Compound	System	Functional	Remark	Mean internuclear distance r of the bonds taking part in the stretch [angstrom]
α-cristobalite SiO<sub>2</sub>(101) with a single-silanol density of 4.9 nm⁻²	band of the C-C stretch of CH bonded to two C (mixed with the bend of CH bonded to two C; the highest in wavenumber of 4 such; 2 modes per cell) at the reacting site after the step O-H* + SiPh(OMe)3 → O-SiPh(OMe)2* + MeOH, simulation cell of 1.6 nm²	GGA-PBEsol	the product may have lower forms	1.397